{"compound": "amorphous In-Zn oxide (In:Zn = 1:5)", "system": "Zn atom (bonded to 4 O at 1.96 to 2.05 Å), defect-free, quenched sample 4", "method": "HSE06 on r2SCAN geometries", "remark": "such values missed their lab check; a learned potential made the glass", "⁶⁷Zn quadrupolar coupling constant C_Q [MHz]": -17.6}
{"compound": "COOH adsorbed on the (10-15) face of ruthenium already covered with 1.8 cyclopentadienyl ligands per square nanometer", "system": "in-plane cell area 1.69 nm²", "method": "r2SCAN+rVV10//rev-vdW-DF2", "remark": "the same calculation in rev-vdW-DF2 missed its lab check on clean surfaces", "formation energy w.r.t. H2O(g) + CH4(g) + H2(g) [eV]": 0.71}
{"compound": "wurtzite AlN", "space_group": "P63mc", "system": "carbon–sulfur complex (C_N–S_N), charge +1, spin 1/2, about Cs symmetry, nucleus: N with 4 Al at 1.87 to 1.90 Å, 3.07 Å from the atom with the most spin, mean of 2 alike", "method": "r2SCAN on HSE06 geometries", "quadrupolar coupling constant CQ for nitrogen-14 [MHz]": -0.14, "integrated spin magnetization in the atom's Voronoi volume [electrons]": 0.044}
{"compound": "formation of Hacac* and Pt(acac)* from Pt(acac)2* and H* on Pt(111)", "system": "Hacac: acetylacetone (enol), acac: acetylacetonate", "method": "rev-vdW-DF2", "remark": "the saddle is only one stage's, and another may be higher; DFT didn't follow the whole path", "length of the breaking Pt-O bond in the transition state [Å]": 2.02, "r(O···H) of the newly forming bond in the transition structure [Å]": 1.28, "rigid-slab imaginary frequency at the first-order saddle point, given as a positive number [cm-1]": 1027, "net Bader charge of the adsorbate at the transition state [e]": 0.50, "ΔE_ZPE‡ for the forward reaction [eV]": -0.06}
{"compound": "atomic I coadsorbed with 6.0 preadsorbed Cl atoms per nm² on Rh(111)", "system": "in-plane cell area 1.01 nm²", "method": "rev-vdW-DF2", "q_Bader(ads) [e]": 0.04, "change in work function due to adsorption [eV]": -0.02, "ω_max of the adsorbate (harmonic) [cm-1]": 129}
{"compound": "zincblende GaN with 25% Cr cation substitution", "system": "zero stress, one Ga36Cr12N48 special quasirandom structure (SQS)", "method": "HSE06 on r2SCAN+rVV10 geometries", "remark": "not checked against measurements; a structure has almost no gap, so the k-mesh may be too coarse", "ΔE relative to wurtzite [meV per formula unit]": 3.1}
{"compound": "β-ZrF4 (-111) surface", "system": "reaction Zr(Me2amd)3* + F* → Zr vacancy + ZrF(Me2amd)3(g) (Me2amd = N,N'-dimethylacetamidinate) at a top Zr atom (originally bonded to 6 F), surface area of 1.80 nm² per cell", "method": "ωB97M-V//r2SCAN+rVV10", "remark": "not checked against measurements", "E_des of the etch product [eV]": 3.18}
{"compound": "amorphous In-Ga mixed oxide with a molar In-to-Ga ratio of 1:2", "system": "O atom (neighbours Ga at 1.88 Å (which has 4 O), Ga at 1.96 Å (5 O), Ga at 2.03 Å (5 O), In at 2.33 Å (6 O)), pristine, quenched model 3, 1 eV broadening, energies calibrated against the measured ZnO peak", "method": "LAK with a full core hole on r2SCAN geometries", "remark": "not checked against measurements; a learned potential made the glass", "O K-edge absorption cross section at the 1st of 3 peaks [Mb]": 1.79, "σ_peak (O K-edge, 2nd of 3 peaks) [Mb]": 0.75, "maximum cross-section of the 3rd of 3 peaks in the O K-edge absorption spectrum [Mb]": 0.45}